According to r²SCAN, C15 ThIr2 has a bulk modulus of 216 GPa.
According to r²SCAN, hexagonal MnCo5 (P-62m) (remark: In frozen waves, with the same functional and other k-points, the mode nearest to the one at 35i cm⁻¹ lies at 36, so that frequency is doubtful) has a bulk modulus of 195 GPa.